La<sub>7</sub>Bi<sub>3</sub>N<sub>2</sub> [I4/mmm], In<sub>Bi</sub> (9-fold site), substitution level 1/6 / PET-OMat-S (machine-learned potential) / substitution energy E<sub>sub</sub> 0.90 eV